First-principles data

Crystal, Symmetry, System, Functional, Remark, Result
orthorhombic ZnSn4, No. 68, -, SG4, doubtful: it includes the strain energy of another functional's geometry, E_form 0.0 eV atom⁻¹
cubic PdCu4Sb, No. 216, "substitutional Li on the Cu site, sublattice concentration 1/16", r2SCAN, -, energy of substitution -0.5 eV
monoclinic LaYS3, No. 11, "(001) surface, 15.6-Å-thick slab", r²SCAN+SOC, -, electron affinity χ 4.5 eV
trigonal NiCu5, No. 164, "(10-10) surface, 6.5-Å-thick slab", HISS, -, calculated Eg 0.0 eV
YRh2Sn, P63/mmc, "(10-10) surface, 11.5 Å film", r2SCAN, -, electron work function 3.8 eV
monoclinic MgY2ZnCd3, No. 8, -, PET-MAD-S 1.6 (machine-learned potential), -, bulk modulus B0 58 GPa
tetragonal ordered Hf2Ge0.5Si0.5, No. 124, "substitutional Ti on the Hf site, sublattice concentration 1/16", r²SCAN+SOC, -, electronic density of states near the Fermi level (within about 0.4 eV) 0.417 states/eV per atom
tetragonal Mg6VZnO8, No. 123, "neutral Mg vacancy (site 3 of 3), 32-site supercell", WC, -, net spin magnetic moment per cell 4 μB; highest spin moment of any atom 1.842 μB
orthorhombic LaTaN2O, No. 26, "substitutional Lu on the La site (8-fold site), sublattice concentration 1/8", rMS-RPBEl, doubtful: it includes the strain energy of another functional's geometry, energy of substitution 0.7 eV
orthorhombic AuI, No. 63, "substitutional S on the I site, sublattice concentration 1/16", rVV10, -, energy of substitution 1.1 eV
BaSi2, P4332, "Cr substituting for Si, 1 in 16", PBEsol, -, calculated E_gap (HOMO-LUMO) 0.000 eV
trigonal Ga2Al2P3As, No. 156, "(11-20) surface, 3.9-Å-thick slab", HSE06, -, avg. NN distance rNN 2.304 Å; height difference between the highest and lowest nuclei in the film 2.562 Å; smallest interatomic separation 2.286 Å
Sc6Al2CN, Fm-3m, "neutral Al vacancy, 40-atom cell", HSE06, -, electronic density of states near the Fermi level (within about 0.4 eV) 0.474 states/eV per atom
rhombohedral KInCl3, No. 148, "substitutional Ga on the In site (site 2 of 2), sublattice concentration 1/8", HSE06, -, calculated maximum gap around the Fermi energy 3.200 eV; calculated E_gap (HOMO-LUMO) 3.200 eV
tetragonal TiNi2Ga, No. 123, "(110) surface, 4.3-Å-thick slab", HSE06, -, calculated Eg 0.0 eV
hexagonal SrAu2Ga, No. 194, -, PET-OMAD-S (machine-learned potential), -, Hill-averaged shear modulus GH 22.23 GPa; isotropic Young's modulus in the Voigt–Reuss–Hill (VRH) scheme 58.87 GPa; C11 111.1 GPa; C12 63.98 GPa; C13 35.30 GPa; C33 57.09 GPa